Simulation summary

Within HISS, an O vacancy decorated with 2 H atoms in the interfacial region of orthorhombic Hf$_{0.5}$Zr$_{0.5}$O$_{2}$(100) on amorphous SiO$_{2}$ (5.7 Å into the amorphous SiO2 from interface 1) (remark: one site in one model; a metastable level in HSE06; the same calculation in HSE06 missed its lab check) is found to have a (+1/0) charge transition level above the VBM of orthorhombic Hf$_{0.5}$Zr$_{0.5}$O$_{2}$ of 1.66 eV.